Crystal	Symmetry	Functional	Remark	Result
hcp copper	-	EAM (force field)	without LO-TO splitting	top zone-centre optical mode 255 cm-1
GaAlP<sub>2</sub>	P-4m2	PBE	-	lowest optical-branch frequency at the BZ center (negative for an imaginary mode) 93.09 cm-1